## YRhAu2 in I-4m2, #119
PBEsol results
remark: without LO-TO splitting
maximum zone-center phonon frequency (no LO-TO splitting): 180 cm^-1

## Co3IrIn8 in P422
PBEsol results
volumetric mass density: 9.591 g/cm3
mean nearest-neighbor separation: 2.658 Å
a-axis length: 6.289 Å
lattice constant c: 5.636 Å
avg. distance from Ir to its 10 NNs: 2.745 Å
avg. distance from Co to its 10 NNs: 2.701 Å

## Ag5Cu in P4/mmm, #123
r2SCAN results
near-Fermi-level density of states (DOS, window half-width ≈ 0.2 eV): 0.260 states/eV per atom

## In6PSb5 in C2, #5, (100) surface plane, 6.8 Å thick film
HSE06 results
computed bandgap energy: 0.82 eV